First-principles data

tetragonal LaZnAl$_{2}$Ge (space group No. 107) was studied in PET-OMAD-S (machine-learned potential), where its bulk modulus equals 72 GPa.